Simulation summary

Crystal	Symmetry	Case	Theory	Result
Zr₃PdNiCuAl₃	P6̄	neutral Ni_Zr, 27-atom cell	r2SCAN	density of states N(E) averaged over approximately EF ± 0.4 eV 0.607 states/eV per atom
Y₈C₃N	R3̄m	-	r2SCAN	density of states N(E) averaged over approximately EF ± 0.4 eV 0.686 states/eV per atom
Zr2Ir3Ni3	Pmmm	Cu substituting for Ni (next to 6 Ir, 2 Ni and 4 Zr), 1 in 12	HISS	density of states N(E) averaged over approximately EF ± 0.4 eV 0.468 states/eV per atom
Cu₇Ge	Immm	-	WC	density of states N(E) averaged over approximately EF ± 0.4 eV 0.266 states/eV per atom
VTa2Si2	P4/mbm	-	vdW-DF-C09	density of states N(E) averaged over approximately EF ± 0.4 eV 0.634 states/eV per atom
HfIrSb	P4̄2m	-	LAK	density of states N(E) averaged over approximately EF ± 0.4 eV 0.206 states/eV per atom
β-WP₂	-	-	r2SCAN+rVV10	density of states N(E) averaged over approximately EF ± 0.4 eV 0.164 states/eV per atom
Ta₃CN₂	P6̄m2	-	HISS	density of states N(E) averaged over approximately EF ± 0.4 eV 0.292 states/eV per atom
BaMg2AgGa	I4mm	neutral Ba vacancy, 25-atom cell	HSEsol	density of states N(E) averaged over approximately EF ± 0.4 eV 0.515 states/eV per atom
MgSc₂Ir	Fm3̄m	Hf_Sc, 1 in 16	PBEsol	density of states N(E) averaged over approximately EF ± 0.4 eV 0.653 states/eV per atom
Ca₂CuGa₃Al₄	C222	-	HSE06	density of states N(E) averaged over approximately EF ± 0.4 eV 0.220 states/eV per atom
NiZr	I4/mmm	-	r2SCAN	density of states N(E) averaged over approximately EF ± 0.4 eV 1.018 states/eV per atom
Ta₃AlC₂ MAX phase	-	-	r2SCAN+SOC	density of states N(E) averaged over approximately EF ± 0.4 eV 0.171 states/eV per atom
rock-salt VN	Fm-3m	-	LDA	density of states N(E) averaged over approximately EF ± 0.4 eV 0.805 states/eV per atom
1T'-TaTe₂	-	Sn_Te (site 1 of 3), 8.33% Sn	LDA	density of states N(E) averaged over approximately EF ± 0.4 eV 0.527 states/eV per atom
HfZr₂Se₃Te₃	P3m1	neutral V_Te (site 2 of 3), 36-atom cell	HSE12s	density of states N(E) averaged over approximately EF ± 0.4 eV 0.227 states/eV per atom
MgLa₂Pd₃As₄	C222	Cu_Pd (4-fold site), 1 in 9	r2SCAN	density of states N(E) averaged over approximately EF ± 0.4 eV 0.278 states/eV per atom
NiCu6Zn	P4/mmm	Ag substituting for Cu (site 1 of 2), 1 in 24	PBEsol	density of states N(E) averaged over approximately EF ± 0.4 eV 0.369 states/eV per atom
Sr2Pt4Ga3Si	C222	Ge substituting for Ga (4-fold site), 1 in 9	r2SCAN	density of states N(E) averaged over approximately EF ± 0.4 eV 0.406 states/eV per atom
Ga₂AlN₂As	Pm	-	r2SCAN+D4	density of states N(E) averaged over approximately EF ± 0.4 eV 0.064 states/eV per atom
Ba7Al4Ge9	Fmm2	-	vdW-DF-cx	density of states N(E) averaged over approximately EF ± 0.4 eV 0.334 states/eV per atom
TaGe₂	P3₂12	Bi_Ge, 1 in 18	r2SCAN	density of states N(E) averaged over approximately EF ± 0.4 eV 0.303 states/eV per atom
Fe2Pd3Ni3	Pmmm	neutral Ni-on-Pd antisite (next to 4 Fe, 6 Ni and 2 Pd), 32-atom cell	PBEsol	density of states N(E) averaged over approximately EF ± 0.4 eV 0.919 states/eV per atom; spin polarisation of the electronic states near the Fermi level -60.68 %; net spin magnetic moment per cell 37.16 μ_B; highest spin moment of any atom 3.127 μ_B
CaHfCu₄Al₂	P6̄m2	Ti_Hf, 1 in 4	r2SCAN	density of states N(E) averaged over approximately EF ± 0.4 eV 0.422 states/eV per atom
Cd5Sn3Se8	R-3m	neutral Sn vacancy, 32-atom cell	r2SCAN	density of states N(E) averaged over approximately EF ± 0.4 eV 0.206 states/eV per atom
EuPt₂Si₂	C2/m	-	HSE06	density of states N(E) averaged over approximately EF ± 0.4 eV 0.384 states/eV per atom; highest spin moment of any atom 6.908 μ_B
Ag₂Al	Cm	neutral Al_Ag (site 4 of 4), 36-atom cell	r2SCAN	density of states N(E) averaged over approximately EF ± 0.4 eV 0.261 states/eV per atom
Co2AgCu4	R3m	-	LDA	density of states N(E) averaged over approximately EF ± 0.4 eV 0.774 states/eV per atom; spin polarisation of the electronic states near the Fermi level -54.26 %; highest spin moment of any atom 1.469 μ_B
IrPdCuGa	F-43m	-	r2SCAN+D3(BJ)	density of states N(E) averaged over approximately EF ± 0.4 eV 0.386 states/eV per atom
Ti₄AgC₃	P6₃/mmc	Cu_Ag, 25% Cu	MGGAC	density of states N(E) averaged over approximately EF ± 0.4 eV 0.425 states/eV per atom
Ba₂CuZnO₄	P4/mmm	Ga_Zn, 1 in 4	optPBE-vdW	density of states N(E) averaged over approximately EF ± 0.4 eV 0.200 states/eV per atom
Rh4Al3GaGe2	Cm	-	PBEsol	density of states N(E) averaged over approximately EF ± 0.4 eV 0.432 states/eV per atom; alloy formation enthalpy from the P3̄m1 parent compounds Rh₂Ga₂Ge and Rh₂Al₂Ge -1.411 meV/atom